Compound	Case	Method	Remark	Ionisation energy (from the bulk band edge, mean of both faces) [eV]
a free-standing (-101) film of 6 cation layers cut from monoclinic (P21/c) ZrO2	bare	one-shot HSE06 on r2SCAN+rVV10 orbitals and geometries	this method missed its lab check; the k-mesh can miss a band edge	7.50